We ran DFT (r2SCAN) on P at the W Σ3 (112) symmetric tilt GB with [1-10] tilt axis (bcc) (areal solute density 1/0.74 nm⁻²) (remark: this method missed its lab check) and found that its impurity segregation energy from substitutional solution in bulk tungsten, energetically most favourable site (negative if bound) is -0.73 eV.